First-principles data

fluorinated α-Al2O3(0001), with 15.3 F per nm², reaction Al* + 3 F* + 3 H2O(g) → Al vacancy + Al(OH)3(g) + 3 HF(g) at a top Al atom (originally bonded to 3 O and 3 F), 1.37 nm² cell by RPBE//r2SCAN+rVV10 (remark: r2SCAN+rVV10 missed its lab check on which materials etch) → ΔE_rxn per atom removed (overall reaction) 3.92 eV
one Ga atom filling a single Ta vacancy 0.8 Å beneath the Si-terminated (101̄2) facet of TaSi₂, optimized geometry has Ga off its nominal site by r2SCAN+rVV10 on rescaled rev-vdW-DF2 geometries (remark: the same calculation in rev-vdW-DF2 missed its lab check on pure metals) → substitutional incorporation energy (Ga source: gaseous GaH₃ minus 3/2 H₂, Ta sink: crystalline Ta) 0.43 eV, E_seg (vs. equivalent site 4.2 Å deep, negative when this site is preferred) -2.28 eV
non-crystalline In–Ga–Zn oxide with [In]:[Ga]:[Zn] = 3:1:1, O atom (bonded to 2 In and 1 Zn at 1.92 to 2.17 Å), defect-free, melt-quenched sample 1 by r2SCAN with semicore states (remark: such values missed their lab check; a learned potential made the glass; the sign means little, as η is near 1) → C_Q(¹⁷O) -2.63 MHz
Mo(CO)6 adsorbed on bare bixbyite Y2O3(111), coverage 0.52 per nm², intact by r2SCAN+rVV10 → deformation energy of the surface 1.31 eV, deformation energy of the adsorbate 1.90 eV, adsorbate-surface interaction energy relative to the deformed fragments -5.30 eV, nonlocal correlation contribution to the adsorption energy (dispersion) -0.59 eV